When a (110)-oriented surface of lithium bismuthate (space group No. 56) is calculated with DFT (r2SCAN), the surface energy is 0.9 J/m^2.